DFT results

1. (100) ordered Sn0.5Si0.5O2 surface (space group #113), 9.1 Å slab: PBEsol+D3(BJ) (remark: doubtful: it includes the strain energy of another functional's geometry) surface energy γ 1.53 J/m^2
2. (101) ThCr2Si2-type BaRh2As2 surface (space group #139), 3.8 Å slab: PET-MAD-S 1.6 (machine-learned potential) surface energy γ 0.97 J/m^2
3. Mg3Ru2 (space group P4132), (001) surface, 7.0 Å film: PBE surface energy γ 1.39 J/m^2
4. GeSb2Se4 (space group R-3m), (11-20) surface, 7.6 Å film: r2SCAN (remark: doubtful: it includes the strain energy of another functional's geometry) surface energy γ -0.38 J/m^2
5. In2AlSb2As (space group P3m1), (11-20) surface, 11.1 Å film: SevenNet-0 (machine-learned potential) surface energy γ 0.37 J/m^2
6. (11-20) Pb1 Si1 surface (space group #186), 4.4 Å slab: LDA (remark: doubtful: it includes the strain energy of another functional's geometry) surface energy γ 0.61 J/m^2
7. CuAl6 (space group C2/m), (100) surface, 11.2 Å film: LDA (remark: doubtful: it includes the strain energy of another functional's geometry) surface energy γ 1.09 J/m^2
8. (100) La2 Sb1 surface (space group #139), 9.1 Å slab: PBEsol surface energy γ 0.91 J/m^2